DFT results

| compound | symmetry | system | functional | remark | result |
|---|---|---|---|---|---|
| gas-phase abstraction pathway from Al(CH₃)₂Cl + Cl to Al(CH₂)(CH₃)Cl + HCl | - | - | ωB97M-V//ωB97X-D3(BJ) | - | Eckart tunneling factor at the highest transition state (100 °C) 1; Eckart tunneling factor at the highest transition state (200 °C) 1; Eckart tunneling factor at the highest transition state (300 °C) 1; Eckart tunneling factor at the highest transition state (400 °C) 1 |
| the reaction Rh(CH3CH(CH2)CH3)Cl2* + H* → RhCl2* + CH3CH(CH3)CH3* on Al/Rh-terminated RhAl(110) | - | - | rev-vdW-DF2 | this method missed its lab check | activation barrier from the separately adsorbed reactants 0.77 eV |
| InGaZnO₄ (amorphous) | - | O atom (neighbours Zn at 1.89 Å (which has 4 O), Ga at 1.97 Å (6 O), In at 2.19 Å (6 O), In at 2.34 Å (7 O); 2.52 Å from the defect) at interstitial H (charge 0; as H on metal; nearest metals Zn at 1.8 Å, Zn at 2.3 Å, In at 3.2 Å, Ga at 3.2 Å and In at 3.3 Å) | DFT-r2SCAN | a learned potential made the glass; the structure isn't a minimum in HSE06; this form is never the stable one in HSE06 | isotropic ¹⁷O hyperfine coupling -32.4 MHz; principal ¹⁷O hyperfine value (smallest in size) -13.1 MHz; principal ¹⁷O hyperfine value (middle in size) -13.3 MHz; principal ¹⁷O hyperfine value (largest in size) -70.8 MHz |
| aqueous W-O scission with OH⁻ as the etching species (WO₂(OH)-OWO₂OH cluster for WO₃) | - | explicit solvation by 6 extra waters, 1 molar etchant, hydrolytic mechanism | r2SCAN-D4/SMD//B3LYP-D4 | this method missed its lab check; includes the metal's uptake of water; the metal may hold too few waters; forms with a further bridge, which can be much lower, were left out | Gibbs energy of the reactant complex relative to the separated reactants (25 °C) -110.9 kJ/mol; Gibbs energy of the transition state relative to the separated reactants (W-O breaks, 25 °C) -95.4 kJ/mol; Gibbs energy of the product complex relative to the separated reactants (25 °C) -107.1 kJ/mol |
| wurtzite GaN with Zn on 16.7% of the cation sites and Si on 16.7% of the cation sites | - | (0001) film at 0% biaxial strain, one quasi-random Ga32Zn8Si8N48 cell | r2SCAN+rVV10 | - | volume per cation site 22.01 Å³; c/a ratio 1.629; mean internal parameter u 0.3763; mean in-plane stress (positive if tensile) 0.0 GPa |
| rutile TiO2 | P42/mnm | Al on Ti's site next to a vacancy of O, charge 0, spin 1/2, about C1 symmetry, nucleus: O with 3 Ti at 1.86 to 2.00 Å, 2.0 Å from the atom with the most spin | r2SCAN on HSE06 geometries | - | net spin on the atom (in its Voronoi cell) 0.013 electrons |
| hexagonal TaN (tantalum nitride) | P6̄m2 | freestanding 1.3-nm-thick (0001)-oriented thin film, 9 atomic layers thick, Ta-terminated top and bottom, current in the [112̄0] direction at 300 K | PBEsol on rescaled r2SCAN geometries | not checked against measurements; functionals differ widely on its moments | ballistic conductance per width (Fermi level shifted by -0.2 eV) 10.4 G₀/nm; ballistic conductance per width (Fermi level shifted by -0.1 eV) 9.95 G₀/nm; ballistic conductance per width (Fermi level shifted by +0.1 eV) 7.17 G₀/nm; ballistic conductance per width (Fermi level shifted by +0.2 eV) 5.89 G₀/nm |
| O-deficient site (V_O) with 2 H added, close to the a-HfO₂/a-In₂O₃ interface | - | 2.4 Å into the a-In₂O₃ from interface 1 | DFT-HSE06 | one site in one model; shallow levels aren't counted; the passivant doesn't stay bonded at the defect; a nearby site is lower; a lower state of another sort isn't counted | stable charge across the gap of amorphous In2O3 4 e |